Calculated properties

According to GGA-PBEsol, ordered Mg<sub>0.4</sub>Zn<sub>0.6</sub>S<sub>0.8</sub>Te<sub>0.2</sub> in R3m (remark: without LO-TO splitting) has a highest-frequency Γ mode without LO–TO splitting of 384 cm^-1.
According to r2SCAN+D3(BJ), CAtN in R3m has an average volume per atom of 27.1 Å3/atom.